First-principles data

Formula  Space group  Case  Theory  Remark  Result
o-HfO2  Pca2_1  titanium atom occupying a hafnium lattice site (Ti_Hf), charge +1, spin 1/2, about C1 symmetry, nucleus: Ti with 7 O at 1.89 to 2.26 Å, part of the defect, 2.14 Å from the atom with the most spin  HSE06 hybrid DFT  not checked against measurements; a lower, rearranged state exists; the electron may be partly the host's own  e²qQ/h of ⁴⁷Ti 30.5 MHz; η 0.79
rutile O2Ti  P4_2/mnm  vanadium atom occupying a titanium lattice site, charge 0, spin 1/2, about C2v symmetry, nucleus: Ti with 6 O at 1.90 to 2.01 Å, 2.92 Å from the atom with the most spin, mean of 2 alike  DD-PBE0 on HSE06 geometries  not checked against measurements; its structure isn't quite that of the measured centre  e²qQ/h of ⁴⁷Ti -18.9 MHz